DFT-r2SCAN gives the 24 In atoms in amorphous In-Zn mixed oxide with a molar In-to-Zn ratio of 1:2 (melt-quench model no. 4, without defects) (remark: not checked against measurements; a learned potential made the glass) an initial-state contribution to the indium 1s binding-energy shift, averaged over the 14 atoms bonded to 5 O and referenced to the average of all indium atoms of 0.03 eV and an initial-state contribution to the indium 1s binding-energy shift, averaged over the 10 atoms bonded to 6 O and referenced to the average of all indium atoms of -0.04 eV. DFT-r2SCAN predicts that the 24 In atoms in amorphous mixed oxide of indium, gallium and zinc in the atomic proportions 2:3:1 (melt-quench model no. 7, without defects) (remark: not checked against measurements; a learned potential made the glass) has an initial-state contribution to the indium 1s binding-energy shift, averaged over the 12 atoms bonded to 5 O and referenced to the average of all indium atoms of 0.01 eV and an initial-state contribution to the indium 1s binding-energy shift, averaged over the 10 atoms bonded to 6 O and referenced to the average of all indium atoms of -0.01 eV. DFT-r2SCAN predicts that the 24 In atoms in amorphous In-Ga mixed oxide with a molar In-to-Ga ratio of 1:2 (melt-quench model no. 8, without defects) (remark: not checked against measurements; a learned potential made the glass) has an initial-state contribution to the indium 1s binding-energy shift, averaged over the 14 atoms bonded to 5 O and referenced to the average of all indium atoms of 0.02 eV and an initial-state contribution to the indium 1s binding-energy shift, averaged over the 9 atoms bonded to 6 O and referenced to the average of all indium atoms of -0.10 eV.